At the r2SCAN+rVV10 level, the reaction Al(CH3)3(g) → Al(CH3)2* + CH3* (dissociative adsorption) at the two atoms of one dimer (bare Ge and bare Ge) on otherwise H-covered Ge(001)-2×1 (2.56 nm² cell) shows a bond distance of the new Al-Ge bond in the product state of 2.46 Å and a bond distance of the new C-Ge bond in the product state of 1.98 Å.